DFT results

IrCp(CO)2 adsorbed on Ir(211) precovered with 1.6 (Cp) per nm², A = 1.82 nm² by rev-vdW-DF2 → shortest Ir_ads–Ir_surf distance 2.73 Å, minimum bond length from adsorbed-species carbon to surface iridium 1.99 Å, maximum C-C bond length within the adsorbate 1.50 Å, longest intra-adsorbate Ir-C bond length 2.19 Å, longest intra-adsorbate C-O bond length 1.19 Å